1. half-Heusler NbCoGe: DFT-r2SCAN length of lattice vector a 5.670 Å
2. Mo$_6$CoIr in #200: GAM mean density of states in a window of roughly ±0.4 eV centred on E$_F$ 1.071 states/eV per atom, spin polarization around the Fermi energy -9.55 %, maximum local spin moment 1.769 μ_B
3. PdNi2InSb in P3m1, (11-20) surface, 6.3 Å film: HSE12s computed electronic band gap 0.00 eV
4. CsSbF$_4$ in #5: DFT (LDA) (remark: doubtful: it relaxed to a cell whose proportions differ from the given one's by over 8%) formation energy from the elements -2.61 eV/atom